Within r²SCAN, Au6Ca2Ge3(31-40) surface (P-62m) (remark: perhaps lowered by a distortion) is found to have a surface energy of 0.78 J/m^2.